Computed values

Formula  Symmetry  System  Functional  Vacuum work function [eV]
LaY2Cu intermetallic  P4/mmm  (110) surface plane, d_slab = 9.9 Å  mBEEF  3.01
neodymium cobalt boride (NdCo2B2)  I4/mmm  (100) surface plane, d_slab = 3.5 Å  PBEsol+SOC  3.04